Calculated properties

r²SCAN run on L10 VPt(101) slab, film thickness 11.0 Å finished: work function φ = 5.05 eV
GGA-PBEsol run on RuCo2Al(110) slab [Fm-3m], film thickness 6.1 Å finished: work function φ = 4.94 eV